First-principles data

Rb2PbO3 (space group Pnma)
functional: DFT-HSE06
computed energy gap: 2.74 eV

rhombohedral RbBiSeS (space group No. 160)
functional: r2SCAN shifted to the HSE06 gap + spin-orbit coupling
computed blueshift of the absorption onset from the bandgap: 0.40 eV
lowest photon energy with direct absorption coefficient α$_{dir}$ ≥ 10 μm⁻¹: 2.03 eV
coefficient of direct absorption for 589 nm light: 15 per μm
photovoltaic efficiency limit of a 0.5 μm film from direct optical transitions: 20.1 %